Calculated properties

* RbNaB2Br8 in R-3, #148: r2SCAN+rVV10 average QTAIM charge of Rb 0.87 e, average QTAIM charge of Na 0.88 e, average QTAIM charge of B 1.52 e, average QTAIM charge of Br -0.60 e
* yttrium manganese carbide (YMnC2) in P6_3/mmc, #194: r2SCAN Y 4d projected DOS at the Fermi level (states/eV per Y atom) 0.33, Mn 3d projected DOS at the Fermi level (states/eV per Mn atom) 0.45, C 2p projected DOS at the Fermi level (states/eV per C atom) 0.10
* C11H12F2N4O3 in P2_1, #4: r2SCAN+rVV10 nitrogen 2p occupation number per atom 3.5, VBM-referenced center of mass of the occupied N 2p partial DOS -4.87 eV, fluorine 2p occupation number per atom 5.3, VBM-referenced center of mass of the occupied F 2p partial DOS -6.17 eV
* potassium lead terbium chloride (KPbTbCl6) in P-31c, #163: HSE06 (remark: 4f levels left out) calculated E_gap 5.60 eV
* hafnium tin silicide (Hf6Sn2Si) in P-62m, #189: r2SCAN density of states at the Fermi level with spin-orbit coupling 0.34 per eV per atom
* sillenite-type Bi12VO20: r2SCAN+U oxygen 2p occupation number per atom 4.8, O 2p-band center vs. E_F (occupied states) -5.39 eV
* sodium cerium scandium chloride (Na2CeScCl8) in P2/m, #10: r2SCAN+U E_hull 45 meV/atom, mass density 2.60 g/cm3
* Sr2MgNi4Sn3 in P-4m2: r2SCAN bare intraband plasma frequency ħω_p 4.05 eV, minimum Drude plasma frequency over polarization directions 3.38 eV, lowest-energy plasmon 12.51 eV, plasmonic quality factor −ε_1/ε_2 at 633 nm 0.46, α_s (opaque sample) 39 %, daylight transmission at 10 nm thickness 39 %
* Ni2Au3Zn4 intermetallic in C2/m, #12: r2SCAN stiffness coefficient c11 192 GPa, stiffness coefficient c12 145 GPa, stiffness coefficient c13 120 GPa, stiffness coefficient c22 180 GPa, stiffness coefficient c23 131 GPa, stiffness coefficient c33 174 GPa
* MgAu8 intermetallic in I4/mmm, #139: r2SCAN Au 5d projected DOS at the Fermi level (states/eV per Au atom) 0.098
* K2Cu(C2O4)2·4H2O in P2_1/c, #14: HSE06 size of the largest magnetic moment inside any copper atomic sphere 0.75 Bohr magnetons
* Tl2SiSeS2 in P-1, #2: r2SCAN+rVV10 V_zz(Si) -2.52 ×10²¹ V/m², asymmetry parameter of the electric field gradient at Si 0.83, V_zz(Se) 22.7 ×10²¹ V/m², asymmetry parameter of the electric field gradient at Se 0.13
* YScAl intermetallic in P-62m, #189: r2SCAN C_abs/V of a small sphere in water (400–700 nm) 25 μm²/μm³, C_abs/V of a small sphere in water (700–1350 nm) 5.3 μm²/μm³
* rubidium calcium gallium fluoride (RbCaGaF6) in Imma, #74: r2SCAN shifted to the HSE06 gap refractive index along the a axis at 589 nm 1.43, index of refraction along b at a wavelength of 589 nm 1.44, refractive index n_c at 589 nm 1.43
* RbBiIF3 in C2/m: r2SCAN V_zz(Rb) 1.92 ×10²¹ V/m², asymmetry parameter of the electric field gradient at Rb 0.39, Rb quadrupolar coupling magnitude 6.19 MHz, highest NQR transition frequency for Rb 3.17 MHz, V_zz(Bi) -34.3 ×10²¹ V/m², asymmetry parameter of the electric field gradient at Bi 0.92
* NaScSeS in R3m, #160: r2SCAN band-gap shift per unit pressure -35.8 meV/GPa, calculated change in band gap per unit volumetric strain 1.82 eV, calculated rate of change of the minimum vertical gap with the natural logarithm of volume 0.00 eV, K 51.0 GPa
* C18H54B2P2Si4 in P-1: r2SCAN+rVV10 V/N 8.7 Å3/atom
* lanthanum ruthenium rhodium phosphide (LaRuRhP2) in I-4m2, #119: r2SCAN absorptive part of the interband relative permittivity at 0.5 eV 48, absorptive part of the interband relative permittivity at 0.75 eV 24, absorptive part of the interband relative permittivity at 1 eV 19, absorptive part of the interband relative permittivity at 1.25 eV 17, absorptive part of the interband relative permittivity at 1.5 eV 15, absorptive part of the interband relative permittivity at 2 eV 16
* FeRu5 intermetallic in Amm2, #38: r2SCAN average QTAIM charge of Fe 0.44 e, average QTAIM charge of Ru -0.09 e
* sodium silver magnesium iodide (NaAgMgI4) in Imma, #74: r2SCAN+rVV10 silver 4d occupation number per atom 9.9, VBM-referenced center of mass of the occupied Ag 4d partial DOS -2.53 eV, iodine 5p occupation number per atom 5.6, VBM-referenced center of mass of the occupied I 5p partial DOS -1.72 eV
* Rb2TaSCl5 in I4mm, #107: r2SCAN+rVV10 shifted to the HSE06 gap index of refraction at 589 nm for light polarized perpendicular to the c-axis 1.92, refractive index n_c at 589 nm 2.13
* potassium beryllium phosphate in Pna2_1, #33: r2SCAN electron density-of-states effective mass 0.56 mₑ, effective density of states in the conduction band at 300 K 1e+19 per cm³, energy separation to the next conduction band 1.48 eV, effective hole mass 3.7 mₑ, hole DOS mass m_dh 4.3 mₑ, effective valence band density of states (300 K) 2.2e+20 per cm³
* ZrAuGa intermetallic in P-6m2, #187: r2SCAN V_zz(Ga) 7.40 ×10²¹ V/m², asymmetry parameter of the electric field gradient at Ga 0.00, Ga quadrupolar coupling magnitude 30.6 MHz, highest NQR transition frequency for Ga 15.3 MHz
* TaRh3 intermetallic in R-3m, #166: r2SCAN bare intraband plasma frequency ħω_p 4.56 eV, minimum Drude plasma frequency over polarization directions 3.67 eV, lowest-energy plasmon 10.37 eV, α_s (opaque sample) 40 %, daylight transmission at 10 nm thickness 14 %, spectral extent of optical hyperbolicity 0.00 eV
* CsAgAsSe3 in C2/m: r2SCAN+rVV10 average Bader volume of Cs 36.0 Å3, average Bader volume of Ag 25.9 Å3, average Bader volume of As 18.7 Å3, average Bader volume of Se 33.7 Å3
* cesium strontium calcium chloride (Cs2SrCaCl6) in Fm-3m, #225: r2SCAN+rVV10 conduction-band effective mass 0.41 mₑ
* TbIrGe2 in Immm: r2SCAN average Bader volume of Tb 16.7 Å3, average Bader volume of Ir 22.7 Å3, average Bader volume of Ge 18.3 Å3
* ScZrCSe in P-3m1, #164: r2SCAN (remark: metallic, and in good metals electrons carry most of the heat) Pugh ratio (K/G) 1.39, longitudinal wave speed c_L 6.91 km s⁻¹, transverse sound velocity 4.18 km s⁻¹, mean sound velocity v_m 4.62 km s⁻¹, Debye temp. 541 K, minimum phonon thermal conductivity 1.3 W/m-K
* hafnium vanadium phosphide (HfV6P4) in P-6m2, #187: r2SCAN absorptive part of the interband relative permittivity at 3 eV 14, absorptive part of the interband relative permittivity at 5 eV 11
* SrMg30NiO32 in P4/mmm: r2SCAN+U V_zz(Sr) 1.37 ×10²¹ V/m², asymmetry parameter of the electric field gradient at Sr 0.00, Sr quadrupolar coupling magnitude 10.1 MHz, highest NQR transition frequency for Sr 1.69 MHz, V_zz(Ni) -10.3 ×10²¹ V/m², asymmetry parameter of the electric field gradient at Ni 0.00
* Li5(PO4)F2 in Amm2, #38: r2SCAN electron density-of-states effective mass 0.70 mₑ, effective density of states in the conduction band at 300 K 1.5e+19 per cm³, energy separation to the next conduction band 2.03 eV, effective hole mass 3.2 mₑ, hole DOS mass m_dh 5.7 mₑ, effective valence band density of states (300 K) 3.4e+20 per cm³
* MgRhIrIn intermetallic in F-43m, #216: r2SCAN density of states at the Fermi level with spin-orbit coupling 0.30 per eV per atom